First-principles data

RPBE on rescaled r2SCAN geometries run on CuAl2 in I4/mcm, free-standing 0.99 nm thick (110) film, 9 atomic layers, both faces Al-terminated and cut 1.35 Å above the next Al layer, with 4.9 H atoms/nm² adsorbed in an ordered layer on the top face, 300 K, current along [1-1-1] (remark: not checked against measurements) finished: ballistic conductance per width = 8.64 G₀/nm, ballistic conductance per cross-sectional area = 0.664 ×10¹⁵ S/m², ratio to the bulk's ballistic conductance per area = 0.683, ratio to the bulk's conductivity (at the same constant relaxation time) = 0.433, ratio to the clean film's ballistic conductance (along the same crystal direction) = 0.687
PBEsol + non-self-consistent spin-orbit coupling on rescaled r2SCAN geometries run on NbAs in I41md, no. 109, free-standing (001) nanofilm (thickness 1.18 nm), asymmetric slab of 8 atomic layers, ordered N adlayer (8.3 atoms/nm²) on the Nb-terminated top surface, 300 K, transport along the higher-conductivity in-plane <100> direction (remark: not checked against measurements) finished: ballistic conductance per width = 6.86 G₀/nm, ballistic conductance per cross-sectional area = 0.455 ×10¹⁵ S/m², ratio to the bulk's ballistic conductance per area = 9.80, ratio to the bulk's conductivity (at the same constant relaxation time) = 7.95
r²SCAN run on Ir in Fm-3m, free-standing 0.67 nm thick (111) film, 3 atomic layers, with 7.8 Cl atoms/nm² adsorbed in an ordered layer on the top face, 300 K, current along [10-1] (remark: not checked against measurements; the adsorbed atoms are so close that they probably repel and overlap) finished: ballistic conductance per width = 13.0 G₀/nm, ballistic conductance per cross-sectional area = 1.51 ×10¹⁵ S/m², ratio to the bulk's ballistic conductance per area = 0.754, ratio to the bulk's conductivity (at the same constant relaxation time) = 0.534, ratio to the clean film's ballistic conductance (along the same crystal direction) = 0.720
PBEsol on rescaled r2SCAN geometries run on CoSi2 in Fm-3m, free-standing 0.71 nm thick (100) film, 5 atomic layers, both faces Si-terminated, with 7.1 F atoms/nm² adsorbed in an ordered layer on the top face, 300 K, current along [001] (remark: not checked against measurements) finished: ballistic conductance per width = 6.76 G₀/nm, ballistic conductance per cross-sectional area = 0.739 ×10¹⁵ S/m², ratio to the bulk's ballistic conductance per area = 0.917, ratio to the bulk's conductivity (at the same constant relaxation time) = 0.630, ratio to the clean film's ballistic conductance (along the same crystal direction) = 0.905
r²SCAN run on WSi2 in I4/mmm, no. 139, free-standing (001) nanofilm (thickness 0.39 nm), 3-atomic-layer slab, both surfaces Si-terminated, unrelaxed spacing of 1.29 Å to the subsurface W layer, T = 300 K, transport along [010] (remark: not checked against measurements; a lower magnetic state may have been missed) finished: ballistic conductance per width = 7.49 G₀/nm, ballistic conductance per cross-sectional area = 1.49 ×10¹⁵ S/m², ratio to the bulk's ballistic conductance per area = 11.6, ratio to the bulk's conductivity (at the same constant relaxation time) = 8.99
RPBE on rescaled r2SCAN geometries run on Nb in Im-3m, no. 229, free-standing (110) nanofilm (thickness 0.7 nm), at 300 K, for charge transport in the [1-1-1] direction in a slab of 3 atomic planes (remark: not checked against measurements) finished: ballistic conductance per width (Fermi level shifted by -0.2 eV) = 13.9 G₀/nm, ballistic conductance per width (Fermi level shifted by -0.1 eV) = 12.9 G₀/nm, ballistic conductance per width (Fermi level shifted by +0.1 eV) = 13.4 G₀/nm, ballistic conductance per width (Fermi level shifted by +0.2 eV) = 13.4 G₀/nm
r²SCAN run on Mo in Im-3m, no. 229, free-standing (111) nanofilm (thickness 0.18 nm), at 300 K, for charge transport in the [1-21] direction in a slab of 2 atomic planes (remark: not checked against measurements; magnetic here, unlike the bulk, perhaps spuriously) finished: ballistic conductance per width (Fermi level shifted by -0.2 eV) = 0.000 G₀/nm, ballistic conductance per width (Fermi level shifted by -0.1 eV) = 0.000 G₀/nm, ballistic conductance per width (Fermi level shifted by +0.1 eV) = 0.000 G₀/nm, ballistic conductance per width (Fermi level shifted by +0.2 eV) = 0.000 G₀/nm
PBEsol on rescaled r2SCAN geometries run on NiSi in Pnma, free-standing 1.79 nm thick (100) film, 28 atomic layers, both faces Si-terminated and cut 0.87 Å above the next Ni layer, 300 K, current along [010] (remark: not checked against measurements) finished: ballistic conductance per width (Fermi level shifted by -0.2 eV) = 12.8 G₀/nm, ballistic conductance per width (Fermi level shifted by -0.1 eV) = 13.2 G₀/nm, ballistic conductance per width (Fermi level shifted by +0.1 eV) = 11.7 G₀/nm, ballistic conductance per width (Fermi level shifted by +0.2 eV) = 10.7 G₀/nm
RPBE on rescaled r2SCAN geometries run on RhAl in Pm-3m, no. 221, free-standing (100) nanofilm (thickness 3.13 nm), 21-atomic-layer slab, Al termination on both surfaces, 300 K, current ∥ [011] (remark: not checked against measurements) finished: ballistic conductance per width = 19.9 G₀/nm, ballistic conductance per cross-sectional area = 0.488 ×10¹⁵ S/m², ratio to the bulk's ballistic conductance per area = 1.16, ratio to the bulk's conductivity (at the same constant relaxation time) = 0.921, share of the ballistic conductance in the better-conducting spin channel = 50 %
GGA-PBEsol run on Pt in Fm-3m, free-standing 1.11 nm thick (110) film, 8 atomic layers, 300 K, current along [1-10] (remark: not checked against measurements) finished: ballistic conductance per width (Fermi level shifted by -0.2 eV) = 25.3 G₀/nm, ballistic conductance per width (Fermi level shifted by -0.1 eV) = 26.7 G₀/nm, ballistic conductance per width (Fermi level shifted by +0.1 eV) = 24.7 G₀/nm, ballistic conductance per width (Fermi level shifted by +0.2 eV) = 21.4 G₀/nm
r²SCAN run on Cu in Fm-3m, no. 225, free-standing (111) nanofilm (thickness 1.24 nm), slab of 6 atomic layers, ordered O adlayer (9 atoms/nm²) on the top surface, 300 K, transport along [10-1] (remark: not checked against measurements; magnetic here, unlike the bulk, perhaps spuriously; functionals differ widely on its moments) finished: ballistic conductance per width = 11.6 G₀/nm, ballistic conductance per cross-sectional area = 0.725 ×10¹⁵ S/m², ratio to the bulk's ballistic conductance per area = 0.617, ratio to the bulk's conductivity (at the same constant relaxation time) = 0.427, share of the ballistic conductance in the majority spin channel = 53 %, ratio to the clean film's ballistic conductance (along the same crystal direction) = 0.600
r²SCAN run on Al3Ti in I4/mmm, no. 139, free-standing (112) nanofilm (thickness 0.46 nm), D022 structure, 2 atomic layers, 300 K, current along [11-1] (remark: not checked against measurements; magnetic here, unlike the bulk, perhaps spuriously; functionals differ widely on its moments) finished: ballistic conductance per width = 2.22 G₀/nm, ballistic conductance per cross-sectional area = 0.377 ×10¹⁵ S/m², ratio to the bulk's ballistic conductance per area = 0.731, ratio to the bulk's conductivity (at the same constant relaxation time) = 0.588, share of the ballistic conductance in the better-conducting spin channel = 50 %
r2SCAN on rescaled PBEsol geometries run on CoAl in Pm-3m, no. 221, free-standing (110) nanofilm (thickness 3.99 nm), at 300 K, for charge transport in the [1-10] direction in a slab of 20 atomic planes (remark: not checked against measurements) finished: ballistic conductance per width (Fermi level shifted by -0.2 eV) = 16.9 G₀/nm, ballistic conductance per width (Fermi level shifted by -0.1 eV) = 17.3 G₀/nm, ballistic conductance per width (Fermi level shifted by +0.1 eV) = 19.2 G₀/nm, ballistic conductance per width (Fermi level shifted by +0.2 eV) = 24.5 G₀/nm
RPBE on rescaled r2SCAN geometries run on TaN in P-6m2, no. 187, free-standing (11-20) nanofilm (thickness 0.44 nm), at 300 K, for charge transport in the [0001] direction in a slab of 3 atomic planes (remark: not checked against measurements) finished: ballistic conductance per width = 5.19 G₀/nm, ballistic conductance per cross-sectional area = 0.905 ×10¹⁵ S/m², ratio to the bulk's ballistic conductance per area = 32.3, ratio to the bulk's conductivity (at the same constant relaxation time) = 46.0, share of the ballistic conductance in the majority spin channel = 55 %
PBEsol + non-self-consistent spin-orbit coupling on rescaled r2SCAN geometries run on MoSi2 in I4/mmm, free-standing 1.81 nm thick (110) film, 8 atomic layers, 300 K, current along [1-1-1] (remark: not checked against measurements) finished: ballistic conductance per width = 6.87 G₀/nm, ballistic conductance per cross-sectional area = 0.294 ×10¹⁵ S/m², ratio to the bulk's ballistic conductance per area = 1.90, ratio to the bulk's conductivity (at the same constant relaxation time) = 1.04
PBEsol on rescaled r2SCAN geometries run on Rh in Fm-3m, no. 225, free-standing (100) nanofilm (thickness 0.76 nm), slab of 4 atomic layers, ordered O adlayer (6.9 atoms/nm²) on the top surface, 300 K, transport along [001] (remark: not checked against measurements) finished: ballistic conductance per width = 14.7 G₀/nm, ballistic conductance per cross-sectional area = 1.50 ×10¹⁵ S/m², ratio to the bulk's ballistic conductance per area = 0.628, ratio to the bulk's conductivity (at the same constant relaxation time) = 0.350